Compound & Symmetry & System & experimental value & Method & Calculated maximum gap around the Fermi energy [eV] & Calculated occupied-unoccupied gap [eV] \\
\hline
cubic PbSe$_{2}$ & No. 205 & Cl$_{Se}$ defect, 1 in 16 & - & HSE06 & 1.061 & 0.000 \\
monoclinic GeS$_{2}$ & No. 7 & - & GeS2 (phase not stated): band gap = 3.4 eV & HSE06 & 3.638 & 3.638 \\
ScInF4 & C2/c & thallium substitutional on indium, 1 in 6 & - & PBEsol & 2.876 & 2.876 \\
chalcopyrite AlAgTe$_{2}$ & - & Li$_{Al}$ defect, 1 in 8 & undoped AlAgTe2 (chalcopyrite, I-42d): band gap = 2.27 eV (direct) & WC & 1.272 & 0.000 \\
Ga5As3Se3 & Pmm2 & Te substituting for As (site 1 of 2), 1 in 12 & undoped Ga2.5As1.5Se1.5 (alloy, sphalerite, F-43m): band gap = 1.6 eV (conductivity and Hall vs temperature) & r2SCAN+D3(BJ)-ATM & 0.821 & 0.000 \\
orthorhombic In$_{2}$SeS & No. 44 & neutral H$_{i}$ defect, 32-atom cell & - & LDA & 0.463 & 0.000 \\
trigonal ZnHgCdTe$_{3}$ & No. 156 & Ga$_{Zn}$ defect (site 2 of 2), 1 in 8 & - & HSE06 & 0.317 & 0.000 \\
rhombohedral BiKSTe & No. 160 & neutral V$_{Te}$ defect, 28-atom cell & - & TASK & 1.916 & 1.916 \\